First-principles data

Formula, Case, Method, Remark, "Hf 4f7/2 BE (vs. E_vac of the adsorbate-free surface, one-point calibration to experiment) [eV]"
"hydroxylated monoclinic HfO2(-111) surface (2.3 terminal OH/nm², 2.3 bridging OH/nm²)", "surface Hf atom (bonded to 6 O, and to O of the adsorbate; 1.5 Å below the adsorbate-free surface's top heavy atom) beside the adsorbed product of the step O-H* + Hf(MeCp)2Me(OMe) → O-Hf(MeCp)2(OMe)* + CH4, θ = 0.76 nm⁻²", HSE06 ΔSCF on r2SCAN+rVV10 geometries, "its lab check passed, but had no case like this; its calibration, in a metal, may not carry over; the product may have lower forms; less sure for a transition metal in a compound", 21.51